First-principles data

Task: estimate the r²SCAN result for Ta2CN (P-6m2).
Answer: lattice constant a 2.994 Å and lattice constant c 5.744 Å

Q: What does r²SCAN give for beta-LiPb (Pm-3m)?
A: The lattice constant a is 3.541 Å.
Experiment gives it a = 3.529 Å (β, CsCl type, high-temperature phase).

Q: What does r²SCAN give for Sc5In2AlN8 (C222)?
A: The lattice constant a is 6.365 Å, the lattice constant b is 8.964 Å and the lattice constant c is 6.370 Å.

Q: What does r²SCAN give for intermetallic Ti2Al (I4/mmm)?
A: The lattice constant a is 3.174 Å and the lattice constant c is 9.871 Å.

Task: estimate the r²SCAN result for intermetallic Cs3K2AuBi2 (C2/m).
Answer: lattice constant a 10.96 Å, lattice constant b 6.329 Å, lattice constant c 10.64 Å, density 5.229 g/cm³, mean distance to the nearest neighbour 3.388 Å and mean distance from Au to its 2 nearest neighbours 2.763 Å

Task: estimate the r²SCAN result for Ta substituting for Yb in YbHg2 (P6/mmm) (1 in 12).
Answer: lattice constant a 4.889 Å, lattice constant c 3.445 Å, mean distance from the doped site to its 14 nearest neighbours 3.242 Å and change in volume per atom -2.168 %

Task: estimate the r²SCAN result for iodine substituting for tellurium (site 5 of 7) in magnesium cadmium mercury telluride (MgCd5HgTe7) (P1) (site fraction 1/14).
Answer: lattice constant a 4.694 Å, lattice constant b 10.39 Å, lattice constant c 11.43 Å, mean distance from the doped site to its 4 nearest neighbours 3.111 Å and change in volume per atom 2.331 %

Task: estimate the GGA-PBEsol result for a (100) film of MnPd2Ga (about 8 Å thick ({110} on the underlying tetragonal axes)).
Answer: lattice constant a 3.955 Å, lattice constant b 7.189 Å, mean distance to the nearest neighbour 2.617 Å and height between the outermost atoms 6.096 Å